Computed values

## BaPdAl2O5 (space group C2)
DFT (r2SCAN) results
atomic volume: 14.6 Å^3/atom

## ErFeZn2 (space group P-3m1)
DFT (r2SCAN) results
atomic volume: 17.4 Å^3/atom

## Sc4MnRuIn2 (space group P4/mmm), double counting: fixed, bands: pbesol, kelvin: 600
PBEsol+DMFT at 600 K with a fixed double counting results
magnetic-ion character at the poorer band edge in DMFT, set to 0 if gapless or if a wide band determines the gap: 0.00 %

## Mn2NiGa (space group P4/nmm)
DFT (r2SCAN) results
shear modulus: 58 GPa
Young modulus: 150 GPa